Task: estimate the G0W0 from r2SCAN result for Ta2V3Si [P63/mmc] (start: r²SCAN).
Answer: lifetime of electrons at 2 eV by G0W0 7.6 fs, inelastic mean free path of electrons at 2 eV by G0W0 1.7 nm, lifetime of holes at 2 eV by G0W0 3.0 fs, inelastic mean free path of holes at 2 eV by G0W0 0.6 nm and inelastic mean free path of electrons at 5 eV by G0W0 0.4 nm

Q: What does G0W0 from r2SCAN give for Lu3HfN4 [No. 221]?
A: The lifetime of electrons at 2 eV by G0W0 is 6.6 fs, the inelastic mean free path of electrons at 2 eV by G0W0 is 5.4 nm and the inelastic mean free path of electrons at 5 eV by G0W0 is 1.6 nm.

Task: estimate the G0W0 from r2SCAN result for WAl [No. 129].
Answer: lifetime of electrons at 2 eV by G0W0 9.6 fs, inelastic mean free path of electrons at 2 eV by G0W0 5.2 nm, inelastic mean free path of electrons at 5 eV by G0W0 1.7 nm, lifetime of holes at 2 eV by G0W0 5.3 fs and inelastic mean free path of holes at 2 eV by G0W0 2.0 nm

Task: estimate the G0W0 from r2SCAN result for TlMoS2 [No. 194] (start: r²SCAN).
Answer: lifetime of electrons at 2 eV by G0W0 3.6 fs, inelastic mean free path of electrons at 2 eV by G0W0 1.5 nm, lifetime of holes at 2 eV by G0W0 10.2 fs, inelastic mean free path of holes at 2 eV by G0W0 2.9 nm and inelastic mean free path of electrons at 5 eV by G0W0 1.8 nm